First-principles data

r²SCAN+D3(BJ) run on CH3Cl (space group P21/c), at 4 GPa finished: electron effective mass = 1.22 mₑ
PBEsol+D3 run on orthorhombic ordered SrSe0.25Te0.75 (space group Cmmm), -2.4% axial strain in the [100] direction (remark: doubtful) finished: electron effective mass = 0.35 mₑ
DFT-HSE06 run on zircon-type lutetium orthovanadate (space group I4_1/amd), (001) plane strained biaxially by -1.5% finished: electron effective mass = 1.08 mₑ
DFT-PBEsol run on PbBiAsS5 (space group P-1) (remark: doubtful) finished: electron effective mass = 0.52 mₑ
DFT-PBEsol run on Ga2S2Te (space group I41md), +1% uniaxial strain along [100] (remark: doubtful) finished: electron effective mass = 0.38 mₑ
DFT-r2SCAN run on BaZrN2 (space group P4/nmm), +1.5% uniaxial strain along [001] finished: electron effective mass = 0.33 mₑ
r²SCAN+D3(BJ) run on orthorhombic chlorine (space group Cmce), under uniaxial strain of +2.25% in the [100] direction, other dimensions fixed finished: electron effective mass = 2.92 mₑ
mTASK run on orthorhombic ordered Cd0.5Hg0.5S (space group Pna2_1), (001) plane strained biaxially by +1.5% finished: electron effective mass = 0.16 mₑ
DFT-PBEsol run on AgGeSeF (space group P4/nmm) (remark: doubtful) finished: electron effective mass = 0.60 mₑ
TPSS run on marcasite iron disulphide (space group Pnnm), -1.2% axial strain in the [010] direction finished: electron effective mass = 1.60 mₑ
SG4 run on orthorhombic HfO8Sn3 (space group C222) finished: electron effective mass = 0.32 mₑ
HSE06+D3 run on orthorhombic Cl2H5N (space group Imm2), applied [010]–[001] shear of +3.6% finished: electron effective mass = 0.46 mₑ
EV93 run on monoclinic Al2GaP3 (space group Cc) (remark: doubtful) finished: electron effective mass = 0.39 mₑ
DFT (LDA) run on C32H34N2O2S2 (space group P-1), at 4.5 GPa (remark: doubtful) finished: electron effective mass = 1.19 mₑ
GLLB-SC run on orthorhombic O3SnZr (space group Amm2) finished: electron effective mass = 0.41 mₑ
DFT-r2SCAN run on monoclinic HgRb2Se2 (space group C2/m) finished: electron effective mass = 0.38 mₑ
DFT-PBEsol run on rhombohedral Al3BInN5 (space group R3m) finished: electron effective mass = 0.34 mₑ
TASK run on CO2 (space group Pbcn) (remark: doubtful) finished: electron effective mass = 3.89 mₑ
DFT-r2SCAN run on trigonal Al3As2InP2 (space group P3m1), under uniaxial strain of -1.5% in the [11-20] direction, other dimensions fixed finished: electron effective mass = 0.38 mₑ
DFT (LDA) run on tetragonal AgAlGeS4 (space group I-4) (remark: doubtful) finished: electron effective mass = 0.34 mₑ
mBJ run on rhombohedral Al3BN5Sc (space group R3m) finished: electron effective mass = 3.04 mₑ
DFT-HSE06 run on cubic Cu2H4KRb (space group F-43m) finished: electron effective mass = 0.39 mₑ
SCAN run on Ba2SrZr2TiO9 (space group P-3m1) finished: electron effective mass = 0.66 mₑ
DFT-PBEsol run on CsAlAsH (space group P3m1), +0.8% biaxial strain in the (0001) plane finished: electron effective mass = 0.17 mₑ
DFT-r2SCAN run on Al5NPAs3 (space group Imm2), on the lattice of Ga5NPAs3 finished: electron effective mass = 0.23 mₑ
DFT-PBEsol run on trigonal BiGa2O6Sc (space group P-3) finished: electron effective mass = 1.01 mₑ
r²SCAN+D3(BJ) run on monoclinic C8H6S2 (space group P2_1/c), -0.75% axial strain in the [001] direction (remark: doubtful) finished: electron effective mass = 2.88 mₑ
DFT-r2SCAN run on tetragonal CdPb4Se5 (space group I4/mmm) finished: electron effective mass = 0.21 mₑ
SCAN run on orthorhombic MoO8V2 (space group Cmm2) finished: electron effective mass = 0.93 mₑ
r²SCAN+D3(BJ) run on 1T-hafnium diselenide, +3% axial strain in the [0001] direction finished: electron effective mass = 0.48 mₑ
r²SCAN+D3(BJ) run on C10H18Br2N4Te2Sn (space group P-1) (remark: doubtful) finished: electron effective mass = 1.66 mₑ
r²SCAN+D3(BJ) run on monoclinic C25H23NS (space group C2) (remark: doubtful) finished: electron effective mass = 2.78 mₑ